Simulation summary

hydrogen-terminated Si0.5Ge0.5 (100)-(2×1) with singly capped dimer atoms, modified by adding 3.3 × 10¹⁴ cm⁻² of HF, recoil ejection of F from the surface, outward normal impulse on an outermost fluorine atom bound to 1 surface silicon atom, recoil energy 8.195 eV, one trajectory in a 1.22 nm² simulation cell at 0 K by r2SCAN molecular dynamics -> height gained by the fluorine atom after 6.14 fs 0.54 Å, height gained by the fluorine atom after 13.36 fs 1.06 Å, height gained by the fluorine atom after 22.06 fs 1.58 Å, height gained by the fluorine atom after 31.06 fs 2.01 Å, height gained by the fluorine atom after 44.56 fs 2.54 Å, height gained by the fluorine atom after 59.56 fs 3.03 Å
initially bare monoclinic ZrO2(-111), then modified (O replaced by 2 F: 0.8 per nm²), recoil ejection of F from the surface, kick along the outward normal to the F atom, which has 2 F-Zr bonds to the surface and lies 0.18 Å below the highest atom, 1.33 nm² cell at 0 K, one trajectory after a recoil of 8.194 eV by r2SCAN molecular dynamics (remark: the fragment may still share charge with the slab where its flight was stopped) -> height gained by the fluorine atom after 55.68 fs 3.54 Å